cubic HfC (space group Fm-3m), coherent twin boundary through the cations on (111); LDA on r2SCAN geometries (remark: not checked against measurements); planar fault energy: 831 mJ/m²
aqueous-phase scission of the silicon–oxygen bond in Si(OSiH3)F2-OSiH3 (a molecular model for SiO2) by the NH2O⁻ ion, 3 extra explicit H2O, [etchant] = 1 M, associative pathway; ωB97M-V/C-PCM//B3LYP-D4 (remark: this method missed its lab check); activation free energy at 25 °C (largest rise from the reactants or any earlier minimum): 75.9 kJ/mol; log10 k (Eyring, per bond, k in s⁻¹, 25 °C, 1 M etchant): -0.5
SiCl4 adsorbed on Ru/Si-terminated CsCl-type RuSi(110); RPBE//rev-vdW-DF2 (remark: the same calculation in rev-vdW-DF2 missed its lab check); adsorption energy (negative values indicate binding): 0.40 eV; formation energy E_f with respect to gaseous HCl, SiH4 and H2: -2.35 eV
pristine RuAl (110) facet, surface Al atom (bonded to 6 Ru and 3 Al, and to S of the adsorbate; level with the adsorbate-free surface's top heavy atom) beside intact adsorbed COS, 1.00 nm⁻² coverage; PBEsol ΔSCF on r2SCAN+rVV10 geometries (remark: its lab check passed, but had no case like this; its calibration, in a metal, may not carry over; at best metastable, as a reacted form is lower); Al 2p3/2 core-electron binding energy (CEBE) from E_F on a scale anchored to one measured line: 72.19 eV
non-defect Zn-O bond near the interface of a-InGaZn4O7 covered by a-HfO2, 0.2 Å into the amorphous HfO2 from interface 1, total charge 0, reaction: among the atoms of Zn-O + H2O, a step that breaks O-Hf and O-H and forms Ga-O, Zn-O, Zn-O, O-Hf and O-H; HISS (remark: one path at one site in one model; an end point may not be fully relaxed; the products have a lower arrangement; not checked against measurements); energy of reaction (final minus initial state): 0.53 eV
bare W(110) versus amorphous Si3N4 with 4.3 NH2 and 4.3 NH per nm², initial uptake of tetrakis(dimethylamido)hafnium after the inhibitor butanoic acid (100 Pa; a layer with a one-molecule gap in each cell wherever it stays), under 10 Pa of precursor; transition-state theory on r2SCAN+rVV10 (no better than guessing on published processes) (remark: this method missed its lab check on sticking probabilities; first steps on ideal surfaces, not a film's selectivity; one patch of a glass that a learned potential made; the slab has a lower form; this approach missed its lab check on selectivity; uptake on Si3N4 is rough; uptake on W(110) is rough); base-10 logarithm of the uptake rate on W(110) relative to Si3N4 at 150 °C: 24.4; base-10 logarithm of the uptake rate on W(110) relative to Si3N4 at 250 °C: 19.9; base-10 logarithm of the uptake rate on W(110) relative to Si3N4 at 350 °C: 16.7
clean Ru(0001), Br atom (bonded to 3 Ru of the surface) of reacted HBr (split into Br (on Ru) and H (on Ru)), 0.99 nm⁻² coverage; r2SCAN on r2SCAN+rVV10 geometries (remark: other products may be lower); Bader charge on Br in the ground state: -0.35 e; final-state partial charge on Br from Bader analysis, including the charge of the core hole: 0.04 e; change in adsorbate Bader electron population from the ground state to the core-hole state (overestimates electron transfer): 0.62
an adlayer of SiF on Pt(111), 1.29 nm² cell; rev-vdW-DF2 (remark: the surface itself rearranges; may be far too high, as forms that rebuild the surface were set aside); ΔE_f per adsorbate at θ = 7.8 nm⁻² (ref. HF(g), SiH4(g), H2(g)): -3.10 eV
CNC* → CN* + C* on Co(0001); RPBE//rev-vdW-DF2; activation energy from the adsorbed reactant: 0.48 eV
gaseous InMe(vinyl)⁻, anion of: methyl(vinyl)indium; ωB97M-V//ωB97X-D3(BJ); spin multiplicity of the ground state: 1
Pca21-HfO2 (bulk), unstrained; PBEsol on r2SCAN+rVV10 geometries (remark: not checked against measurements); optical permittivity normal to (001): 5
amorphous TiO2 with 4.1×10¹⁴ OH/cm², reaction O-H* + Mo(NtBu)2(NMe2)2 → O-Mo(NtBu)2(NMe2)* + HNMe2 (Mo(NtBu)2(NMe2)2 = bis(tert-butylimido)bis(dimethylamido)molybdenum), A = 1.46 nm², P = 10 Pa; transition-state theory on rev-vdW-DF2//r2SCAN+rVV10 (remark: not checked against measurements; one patch of a glass that a learned potential made; with estimated vibrations); Arrhenius desorption energy E_des of the gaseous product, T = 250 °C: 1.38 eV; log10 of the rate coefficient for desorption of the gaseous product in s⁻¹ at 250 °C: 3.8
the gas-phase dissociation SiH(NCO) → SiH + NCO; B2GP-PLYP-D3(BJ)//ωB97X-D3(BJ) (remark: not checked against measurements); energy required to break the bond at T = 0 K: 4.79 eV
gaseous GeEtCl3, name: trichloro(ethyl)germane; PBE0-D3(BJ)//ωB97X-D3(BJ) (remark: not checked against measurements); IE_v: 10.68 eV; adiabatic IE: 9.97 eV; adiabatic electron affinity E_ea: 1.28 eV; E(neutral) − E(anion) at the anion's equilibrium geometry: 3.05 eV
SiH(CH3)2* fragmentation step giving SiHCH3* + CH3* on an Mo(110) slab; optB88-vdW//rev-vdW-DF2 (remark: the same calculation in rev-vdW-DF2 missed its lab check); activation energy from the adsorbed reactant: 0.52 eV
hydrogenated amorphous silicon carbide (SiC:H) with 42% H (modelled as Si40C44H60), reaction Si-CH3 + NH3 → Si-NH2 + CH4 of one molecule with one Si-CH3 bond, at one 1.89 Å bond picked as typical, with the attacked Si bonded to 4 C, and the leaving C to 3 H and 1 Si at angles of 111°, 111° and 112° to the bond; PBE0-D3(BJ) on r2SCAN+rVV10 geometries (remark: the same calculation in r2SCAN+rVV10 missed its lab check on reaction energies; the glass is a bond-switching model); reaction energy E_rxn (w.r.t. the isolated molecule and bare glass, by-product outgassed, negative if downhill): -0.66 eV
amorphous In-Zn-O with In:Zn = 5:1, O vacancy (charge +1; the missing O was bonded to 3 In; nearest metals In at 2.1 Å, In at 2.5 Å, In at 2.6 Å, In at 3.1 Å and In at 3.3 Å); HSE06 (remark: not checked against measurements; a learned potential made the glass; it may ionize in a larger cell); energy with respect to the mean of the two adjacent charge states (positive means this state is never stable): 0.92 eV
ZnInGaO4 (space group R3m), Er on Zn's site; HSE06; d_NN(Er–O) at q = +1: 2.12 Å; distance of the Er atom from the lattice site, charge +1: 0.02 Å
(2×1)-reconstructed Si(100) surface with one Si–NH2 and one Si–H per dimer, all Si–NH2 on the same side of the row, surface N atom (bonded to 2 H and Si, and to Zr of the adsorbate; 0.1 Å above the adsorbate-free surface's top heavy atom; one of 2 alike) beside intact adsorbed ZrCl4, 0.85 nm⁻² coverage; PBEsol ΔSCF on r2SCAN+rVV10 geometries (remark: its lab check passed, but had no case like this); N 1s binding energy (referenced to the vacuum level of the adsorbate-free surface, calibrated to one measured line): 402.96 eV
CH3N(C)CH2CH2N(C)CH2 adsorbed on Al/Co-terminated CoAl(110); r2SCAN+rVV10//rev-vdW-DF2 (remark: the same calculation in rev-vdW-DF2 missed its lab check; the slab's lower magnetic state isn't used); formation energy E_f with respect to gaseous CH4, NH3 and H2: 6.85 eV
single Ir atom adsorbed on the bare (001) surface of W2N in the tetragonal β-Mo2N structure, surface reaction allowed; r2SCAN+rVV10 (remark: this method missed its lab check; it reacts with the surface, and a lower structure may well be missing; the slab's magnetism may be an artefact; the surface is metastable, as it has a lower form); adsorption energy relative to the isolated gas-phase atom (positive = exothermic): 7.74 eV
gas-phase reaction InCl2(NEtMe) → InCl2(NHMe) + C2H4; transition-state theory on ωB97M-V (remark: not checked against measurements); base-10 logarithm of the high-pressure limiting rate constant (in s⁻¹) at 200 °C: -17.8; base-10 logarithm of the high-pressure limiting rate constant (in s⁻¹) at 300 °C: -12.3; base-10 logarithm of the high-pressure limiting rate constant (in s⁻¹) at 400 °C: -8.4
Si-substituted InAs (F-43m, 3.7% Si occupancy on the As site, 6.6×10²⁰ cm⁻³), periodic dopant array, charge state q = 0, cell fixed to the undoped r2SCAN+rVV10 lattice, no SOC; TASK on r2SCAN geometries (remark: not checked against measurements); Fermi energy measured down from the top of the valence band in the dopant-free host with as many holes and a uniform neutralizing background: 0.209 eV
AuCu3-type LuPt3; RPBE + Boltzmann transport with electron-phonon scattering (remark: the same calculation in r2SCAN missed its lab check); resistivity due to electron-phonon scattering at 295 K: 17.3 μΩ-cm; electron mean free path λ at 295 K, from the ρλ product and the phonon-limited resistivity: 6.15 nm
isolated neutral Sb–I atom pair, lowest-lying state found, measured from the free-atom dissociation limit; scalar-relativistic MP2 (remark: not checked against measurements); interaction energy at a separation of 0.8 Å: 782.3 eV; interaction energy at a separation of 0.9 Å: 498.2 eV; interaction energy at a separation of 1 Å: 317.9 eV; interaction energy at a separation of 1.1 Å: 206.3 eV; interaction energy at a separation of 1.2 Å: 136.9 eV; interaction energy at a separation of 1.3 Å: 92.57 eV
gas-phase reaction InMe2(tBu) → InHMe2 + Me2C=CH2; transition-state theory on PBE0-D3(BJ) (remark: not checked against measurements); base-10 logarithm of the high-pressure limiting rate constant (in s⁻¹) at 200 °C: -4.8; base-10 logarithm of the high-pressure limiting rate constant (in s⁻¹) at 300 °C: -1.8; base-10 logarithm of the high-pressure limiting rate constant (in s⁻¹) at 400 °C: 0.3
hexagonal SrGa2 (space group P6/mmm); r2SCAN + Boltzmann transport with electron-phonon scattering (remark: this method missed its lab check); electron-phonon resistivity at 295 K along [100]: 21.6 μΩ-cm; c-axis phonon-limited resistivity at 295 K: 52.8 μΩ-cm; electron-phonon resistivity ρ_e-ph at 295 K (inverse of the orientationally averaged conductivity): 26.9 μΩ-cm; electron mean free path λ at 295 K, from the ρλ product and the phonon-limited resistivity: 7.82 nm
gas-phase reaction Al(CH3O)I2 → Al(CH3O)I + I; rev-vdW-DF2//PBE0-D3(BJ) (remark: not checked against measurements); molar enthalpy of reaction at 298 K: 311.3 kJ/mol
fluorite CaF2, arsenic at the fluorine position (As_F); HSE06 (remark: a charge may not be stable); 0–0 transition energy for hole capture starting from charge state +1: 5.23 eV; Franck-Condon shift d_FC for capture of a hole by a center of charge +1: 2.78 eV; mean phonon energy E_ph for capture of a hole by the +1 charge state: 37 meV; classical energy barrier for hole capture by multiphonon emission at charge +1: 0.54 eV; peak emission energy E_em for hole capture at charge +1 (if radiative): 2.44 eV; emission bandwidth at 300 K for hole capture by a center of charge +1: 0.96 eV
wurtzite-type Al0.75Sc0.25N with yttrium substituted on 8.33% of the cation sites, (0001) film, -3% epitaxial strain, one Al32Sc12Y4N48 SQS supercell, single-domain state; PBEsol (remark: not checked against measurements); stiffness matrix element C11: 297 GPa; stiffness matrix element C12: 168 GPa; stiffness matrix element C13: 131 GPa; stiffness matrix element C33: 260 GPa; stiffness matrix element C44: 68 GPa
methyl-terminated amorphous SiO2 with residual OH (2.8 Si-CH3 and 1.4 OH per nm²), a model of SiOCH, reaction O-H* + RuCp2 → O-Ru(C5H5)* + CpH (RuCp2 = bis(cyclopentadienyl)ruthenium) at a full inhibitor layer of (dimethylamino)trimethylsilane (bound by SiMe3(NMe2) + H* → SiC3H9* + C2H7N; 0.7 per nm²), in-plane cell area 1.45 nm²; r2SCAN+rVV10 (remark: one patch of a glass that a learned potential made; the slab may have a lower form); reacting H-C distance at the transition state: 1.34 Å; reacting Ru-O distance at the transition state: 2.12 Å; reacting O-H distance at the transition state: 1.26 Å; reacting ruthenium–carbon distance at the transition state, shortest of 5: 2.17 Å; transition-state Ru···C separation, maximum of 5 reacting pairs: 3.08 Å
amorphous-phase Ga2O3, O atom (bonded to 3 Ga at 1.82 to 1.92 Å), defect-free, melt-quenched sample 1; LAK on r2SCAN geometries (remark: such values missed their lab check; a learned potential made the glass); oxygen-17 quadrupolar coupling C_Q: 5.03 MHz